Simulation summary

the learned potential PET-MAD, at its own relaxed structure and not DFT's predicts that SnTi₂Zn₂ in P4/m, no. 83 has a volume in a learned potential, at its own relaxed structure of 16.73 Å³ per atom, a formation energy in a learned potential, at its own relaxed structures of -0.249 eV per atom and an energy above rivals in a learned potential, at its own relaxed structures of 98 meV per atom.